Crystal	Symmetry	Method	Remark	Ferromagnetic stabilization energy relative to the lowest competing magnetic order [meV per magnetic atom]
Ba(O2)2	R-3m	r2SCAN+rVV10	-	6
VTiZr₂N₄	R-3m	DFT (r2SCAN)	-	-223
TlNi₂GeO₇As	R-3	r2SCAN+U+rVV10	-	-3
Ti₈Rb₂Cs₃O₁₈	Pm	DFT (r2SCAN)	the magnetic order is undecided	-0.4
ReCu₂O₅	P-1	DFT (r2SCAN)	the magnetic order is undecided	1
NaCo2O4	R-3m	DFT (r2SCAN)	the magnetic order is undecided	-1
Sn₇TiPaCr₈As₇O₄₈	C2	r2SCAN+U	the magnetic order is undecided	-2
Mo₂ZnO₄	C2/c	r2SCAN+U	-	-201
Co6O7	C2/m	r2SCAN+U+rVV10	-	-138